Within RPBE, hcp Mg (-1% biaxial strain in the (0001) plane) is found to have an electronic DOS in a window of about ±0.2 eV centered on the Fermi energy of 0.403 states/eV per atom and a mean magnitude of the group velocity on the Fermi surface of 9.680 10⁵ m/s.
Within PBEsol, tetragonal Mg3ZnO4 [P4/mmm, #123] is found to have a lattice parameter a of 2.991 Å, a c of 8.449 Å, a density ρ of 4.443 g cm⁻³, a mean NN distance of 2.103 Å and a shortest Zn–X distance (X any atom) of 2.115 Å.
Within PBE, monoclinic Sn2GeSi3N8 [Pm, #6] (-3% biaxial strain in the (010) plane, other dimensions held) is found to have an electron effective mass of 0.34 mₑ.
Within MACE-MPA-0 (machine-learned potential), orthorhombic Hf2ZrNbO8 [Pmm2, #25] (-2.4% biaxial strain in the (010) plane) is found to have an energy relative to the unstrained structure of 11.77 meV atom⁻¹ and a mean in-plane stress σ_∥ (positive = tensile) of -7.168 GPa.